Computed values

thermal ALD of CoSi2 on Si-terminated CoSi2(111) from Co(acac)3, then SiH4, doses: 10 Pa for 2 s then 100 Pa for 10 s, with 5 s purges, acac: acetylacetonate by a mean-field microkinetic model on optB88-vdW//rev-vdW-DF2 (worse than guessing on published processes) (remark: this model missed its lab check; growth from the precursor alone may be false; the model has no sink for the precursor's carbon, so any that stays limits growth; no growth of CoSi2, with solid SiC favoured; that may be false, as this functional puts deposition too far uphill) => net Co growth per cycle at 200 °C 0.00 atoms/nm², net Si growth per cycle at 200 °C 0.00 atoms/nm²
thermal CoSi ALD (substrate: Co/Si-terminated CoSi(100), pulse order: Co(TMEDA)Cl$_2$, Si$_2$Cl$_6$, H$_2$), doses: 10 Pa for 2 s then 100 Pa for 10 s then 100 Pa for 10 s, with 5 s purges, tmeda: tetramethylethylenediamine by a mean-field microkinetic model on r2SCAN+rVV10//rev-vdW-DF2 (worse than guessing on published processes) (remark: this model missed its lab check; growth from the precursor alone may be false; the precursor already loosens a ligand as it lands; the model has no sink for the precursor's carbon, so any that stays limits growth; some by-products' volatility is assumed; the slab's lower magnetic state isn't used; no growth of CoSi; that may be false, as this functional puts deposition too far uphill) => net Co growth per cycle at 100 °C 0.00 atoms/nm², net Si growth per cycle at 100 °C 0.00 atoms/nm²